Q: What does HSE06 give for an N dangling bond bonded to two Si and one Al, close to the interface of Si<sub>3</sub>N<sub>4</sub> on polar Al<sub>0.25</sub>Ga<sub>0.75</sub>N faces (1.1 Å into the amorphous Si3N4 from interface 1, the metal face, (0001), of Al0.25Ga0.75N against Si3N4) (remark: one site in one model; shallow levels aren't counted; the carrier is trapped on other atoms nearby)?
A: The stable charge with the Fermi level at the VBM of Al0.25Ga0.75N is 0.00 e and the stable charge with the Fermi level at the CBM of Al0.25Ga0.75N is -1 e.

Task: estimate the HSE06 result for V_O near the Al<sub>2</sub>O<sub>3</sub>/Al<sub>0.25</sub>Ga<sub>0.75</sub>N(0001) interface (interface 1 between Al<sub>0.25</sub>Ga<sub>0.75</sub>N (Ga face, (0001)) and amorphous Al<sub>2</sub>O<sub>3</sub>, 3.0 Å into the Al<sub>2</sub>O<sub>3</sub>, 4 Al nearest neighbours) (remark: one site in one model; shallow levels aren't counted; a lower structure may be missing).
Answer: stable charge with the Fermi level at the VBM of Al0.25Ga0.75N 2 e and stable charge with the Fermi level at the CBM of Al0.25Ga0.75N 0.00 e